Ni5S5O3 (No. 8) | r²SCAN | lattice constant a 10.33 Å | unit cell dimension b 6.248 Å | lattice constant c 5.310 Å | D_calc 4.875 g/cm3 | average nearest-neighbor distance 2.020 Å | lattice parameter β (conventional cell) 94.30 deg
Sr2Bi2O7 (No. 12) | r²SCAN | lattice constant a 7.261 Å | unit cell dimension b 10.64 Å | lattice constant c 5.682 Å | D_calc 5.450 g/cm3 | average nearest-neighbor distance 2.081 Å | lattice parameter β (conventional cell) 101.8 deg
Ir2Pt (P-3m1) | GGA-PBEsol | lattice constant a 2.731 Å | lattice constant c 6.684 Å | D_calc 22.28 g/cm3 | average nearest-neighbor distance 2.686 Å
C6H12AgN2O8 (No. 2) | r2SCAN+D3(BJ) | lattice constant a 4.654 Å | unit cell dimension b 6.438 Å | lattice constant c 9.103 Å | D_calc 2.202 g/cm3 | average nearest-neighbor distance 1.156 Å | shortest N–neighbor distance in the first coordination shell 1.287 Å
PbCdSnTe3 (No. 156), ε_biax = +2.4% in the (0001) plane | r²SCAN | lattice constant a 4.593 Å | lattice constant c 10.64 Å | D_calc 7.014 g/cm3 | average nearest-neighbor distance 3.159 Å | shortest Pb–neighbor distance in the first coordination shell 3.252 Å | distance from Pb to its farthest first-shell neighbor 3.287 Å
Bi2AsS2 (No. 12) | r²SCAN | lattice constant a 10.98 Å | unit cell dimension b 4.074 Å | lattice constant c 12.88 Å | D_calc 6.965 g/cm3 | average nearest-neighbor distance 2.559 Å | lattice parameter β (conventional cell) 112.8 deg
MoSn2S2Se4 (No. 156), pressurized to 3 GPa | r2SCAN+rVV10 | lattice constant a 3.600 Å | lattice constant c 17.39 Å | D_calc 6.069 g/cm3 | average nearest-neighbor distance 2.582 Å | shortest Sn–neighbor distance in the first coordination shell 2.554 Å | distance from Sn to its farthest first-shell neighbor 2.645 Å
Ti5Pd (No. 123), [001] axis strained uniaxially by +1.6% | r²SCAN | lattice constant a 2.901 Å | lattice constant c 11.96 Å | D_calc 5.703 g/cm3 | average nearest-neighbor distance 2.825 Å | shortest Pd–neighbor distance in the first coordination shell 2.782 Å | distance from Pd to its farthest first-shell neighbor 2.901 Å
SNF3 (No. 62) | HSE06+D3 (remark: doubtful: two programs disagree under rev-vdW-DF2) | lattice constant a 7.218 Å | unit cell dimension b 6.185 Å | lattice constant c 6.851 Å
Ge6Se5Te (No. 12), ε_biax = -3% in the (010) plane | r²SCAN | lattice constant a 12.90 Å | unit cell dimension b 4.079 Å | lattice constant c 11.20 Å | D_calc 5.942 g/cm3 | average nearest-neighbor distance 2.680 Å
MnFeZrGe2 (No. 119), pressurized to 6 GPa | GGA-PBEsol | lattice constant a 3.706 Å | lattice constant c 10.44 Å | D_calc 8.041 g/cm3 | average nearest-neighbor distance 2.441 Å | shortest Mn–neighbor distance in the first coordination shell 2.331 Å | distance from Mn to its farthest first-shell neighbor 2.621 Å
RbRuS2 (C2/c), at 4.5 GPa | r²SCAN | lattice constant a 6.798 Å | unit cell dimension b 10.83 Å | lattice constant c 5.422 Å | D_calc 4.559 g/cm3 | average nearest-neighbor distance 2.481 Å | shortest Rb–neighbor distance in the first coordination shell 3.221 Å